tetragonal Zn2PtIr in P4/mmm, no. 123 by r2SCAN → optical absorption per unit volume of a small spherical particle in water between 400 and 700 nm 17 μm²/μm³, optical absorption per unit volume of a small spherical particle in water between 700 and 1350 nm 5.9 μm²/μm³
tetragonal SnAuNb2 in I4/mmm, no. 139 by r2SCAN → optical absorption per unit volume of a small spherical particle in water between 400 and 700 nm 13 μm²/μm³, optical absorption per unit volume of a small spherical particle in water between 700 and 1350 nm 4.9 μm²/μm³
tetragonal SnAu2Ag2 in P4/mbm, no. 127 by r2SCAN → optical absorption per unit volume of a small spherical particle in water between 400 and 700 nm 19 μm²/μm³, optical absorption per unit volume of a small spherical particle in water between 700 and 1350 nm 1.9 μm²/μm³
rhombohedral SnIn4AgSe8 in R3m, no. 160 by r2SCAN+rVV10 → optical absorption per unit volume of a small spherical particle in water between 400 and 700 nm 5.1 μm²/μm³, optical absorption per unit volume of a small spherical particle in water between 700 and 1350 nm 2.0 μm²/μm³
hexagonal In3Ir2NiMg3 in P-62m, no. 189 by r2SCAN → optical absorption per unit volume of a small spherical particle in water between 400 and 700 nm 20 μm²/μm³, optical absorption per unit volume of a small spherical particle in water between 700 and 1350 nm 4.4 μm²/μm³
tetragonal InPt6Pd2 in P4_2/mnm, no. 136 by r2SCAN → optical absorption per unit volume of a small spherical particle in water between 400 and 700 nm 15 μm²/μm³, optical absorption per unit volume of a small spherical particle in water between 700 and 1350 nm 2.8 μm²/μm³
orthorhombic Fe4Cr in Fmmm, no. 69 by r2SCAN → optical absorption per unit volume of a small spherical particle in water between 400 and 700 nm 12 μm²/μm³, optical absorption per unit volume of a small spherical particle in water between 700 and 1350 nm 4.3 μm²/μm³
orthorhombic Zn2IrSr in Cmcm, no. 63 by r2SCAN → optical absorption per unit volume of a small spherical particle in water between 400 and 700 nm 18 μm²/μm³, optical absorption per unit volume of a small spherical particle in water between 700 and 1350 nm 6.8 μm²/μm³